DFT results

In5P4As in Cm
functional: PET-OMAD-S (machine-learned potential)
atomic volume: 25.9 Å^3/atom

La2Mn2O3Se2 in I4/mmm
functional: HSE03
magnetization M: 0.00 μ_B/atom

MnCo2Ni in P4mm
functional: WC
electronic density of states near the Fermi level (within about 0.2 eV): 1.480 states/eV per atom
average band velocity magnitude at E_F: 2.012 10⁵ m/s
DOS spin polarization near E_F: 5.65 %
maximum local spin moment: 1.686 μB

Mn2GeMoO7 in Cm
functional: PET-OMat-S (machine-learned potential)
atomic volume: 13.7 Å^3/atom